1. a Ge vacancy near the interface of Al2O3 on Ge(001), 4.7 Å into the Ge from interface 1, the upper (001) face of Ge against Al2O3, at a site bonded to 4 Ge, Fermi level at the VBM of Ge, against Ge: r2SCAN meta-GGA (remark: one site in one model; not converged with the cell's size; not checked against measurements) formation energy of the 0 charge state 2.58 eV, formation energy of the -1 charge state 2.48 eV, formation energy of the -2 charge state 2.22 eV, formation energy of the -3 charge state 2.63 eV
2. pre-reactive complex for gas-phase ligand exchange between NbHCl₄ and BH₃ to form NbH₂Cl₃ and BH₂Cl, singlet: ωB97X-D3(BJ) boron–chlorine distance for the bond that the reaction forms 3.28 Å, Mayer bond order for the boron–chlorine bond established in the course of the reaction 0.00
3. single H trapped at an O vacancy in amorphous Ga–Sn–O with an Ga:Sn cation ratio of 1:1: DD-PBE0 (remark: a learned potential made the glass; not checked against measurements; some of its traps are shallow in r2SCAN, and may ionise in a larger cell; at some sites another trap is over 1 eV lower) standard deviation of the ε(+1/-1) transition level across defect sites 0.37 eV, σ[ε(+1/-1)] over sites, any downhill hops included for each charge state 0.48 eV
4. diamond-cubic Ge, substitutional gallium atom neighboring a substitutional sulfur atom, at the measured lattice, charge 0, spin 1/2, about C3v symmetry, nucleus: Ge with 4 Ge at 2.45 to 2.46 Å, 9.78 Å from the atom with the most spin, mean of 3 alike: PBEsol on HSE06 geometries (remark: the cell is far too small for this state; sensitive to the k-mesh; rough, as it's sensitive to the k-mesh; the isotropic part lacks core polarization) isotropic ⁷³Ge hyperfine constant -8.71 MHz, uniaxial part (A∥ − A_iso)/2 of the Ge-73 hyperfine tensor -0.12 MHz
5. B₄C (Cm), silver interstitial defect: HSE06 hybrid DFT (remark: a lower state may be missing; this method missed its lab check) maximum stable charge state, q_max 1 e
6. the reaction Ti(cyclo[CCHCHCHCH])Cl3* → TiCl3* + cyclo[CCHCHCHCH]* on Si/Ti-terminated Ti5Si3(0001): rev-vdW-DF2 (remark: the program warned about an electronic state) length of the breaking Ti-C bond in the transition state 3.59 Å, ν‡ (magnitude of the imaginary frequency, fixed slab) 123 1/cm, transition-state net Bader charge of the adsorbate -1.64 e, E_ZPE(TS) − E_ZPE(IS) 0.01 eV
7. amorphous In-Ga-Zn oxide (In:Ga:Zn = 5:1:3), O atom (bonded to 1 In and 2 Ga; 3.13 Å from the defect) at interstitial H (charge +1; as a hydroxyl; nearest metals In at 2.5 Å, Ga at 2.5 Å, Zn at 2.9 Å, In at 2.9 Å and In at 3.1 Å): r2SCAN meta-GGA (remark: not checked against measurements; a learned potential made the glass; includes a lasting rearrangement of the glass; without the cell's charged background, about 0.2 eV higher per unit of positive charge; with the core hole its sign may differ) O 1s binding energy shift without final-state effects, relative to the O average in the defect-free film 0.62 eV, change in the atom's initial-state O 1s binding energy on introducing the defect 0.03 eV
8. otherwise hydrogen-terminated Si(110) surface, band of the Si-H stretch of SiH bonded to three Si (2 modes per cell) beside the reacting site before the step SiH2Cl2(g) → SiH2Cl* + Cl* (at two bonded surface atoms (bare Si and bare Ge)), 1.3 nm² cell: GGA-PBEsol (remark: not checked against measurements) surface-normal component of the infrared intensity per cell 18 km/mol
9. anatase TiO2 (I41/amd), N on O's site next to N on O's site, charge +4, C2 symmetry, local vibrational mode: the only one, mainly a stretch of N-N: r2SCAN meta-GGA (remark: its lab check passed, but had no case like this) harmonic wavenumber 2340 1/cm, harmonic LVM frequency (defect nitrogen pair as ¹⁵N¹⁵N instead of ¹⁴N¹⁴N) 2260 1/cm
10. GaF3(01-12) at its fivefold site, reaction Ga* + F* + Hdmae(g) → Ga(dmae)* + HF(g) (dmae = 2-dimethylaminoethoxide) at a top Ga atom (originally bonded to 5 F), 2.01 nm² cell: r2SCAN+rVV10 (remark: not checked against measurements) reaction energy of ligand uptake -1.55 eV
11. HfN (Fm3̄m), substitutional indium on the hafnium site: RPBE on r2SCAN geometries (remark: not checked against measurements) solution energy of In relative to bulk In and bulk Hf 5.08 eV
12. aqueous conversion of [Co(C6H6NO6)(H2O)2]⁻ (distorted octahedral, quartet, ligand bound by 1 amine N and 3 carboxyl O) to [Co(C6H6NO6)(H2O)3]⁻ (capped octahedral, quartet, ligand bound by 1 amine N and 3 carboxyl O), balanced by liquid water; ligand, in any protonation state: nitrilotriacetate: r2SCAN-D4/SMD//B3LYP-D4 with no outer waters (remark: not checked against measurements) standard free energy change ΔG° at 25 °C 10.8 kJ mol⁻¹